1. CO2 on clean Ta(110), coverage 0.81 per nm², intact: vdW-DF2 (remark: at best metastable, as a reacted form is lower in r2SCAN+rVV10) minimum C-Ta distance between adsorbate C and surface Ta 2.21 angstrom